Computed values

| formula | system | theory | remark | lg(r_net / s⁻¹) per site, competing pathways excluded, T = 150 °C | lg(r_net / s⁻¹) per site, competing pathways excluded, T = 250 °C | lg(r_net / s⁻¹) per site, competing pathways excluded, T = 350 °C | lg(r_net / s⁻¹) per site, competing pathways excluded, T = 450 °C |
|---|---|---|---|---|---|---|---|
| model SiOCH: methylated a-SiO2, 2.8 Si-CH3 nm⁻², 1.4 OH nm⁻² | reaction C5H9O2* + H2 → tBuCOOH + H* at a full inhibitor layer of pivalic acid (bound by tBuCOOH + OH* → C5H9O2* + H2O; 0.7 per nm²), 1.45 nm² supercell, gas pressure 10 Pa | transition-state theory on r2SCAN+rVV10 | this method missed its lab check on layers' densities and losses; one patch of a glass that a learned potential made; the slab may have a lower form | -18.5 | -14.6 | -11.9 | -9.9 |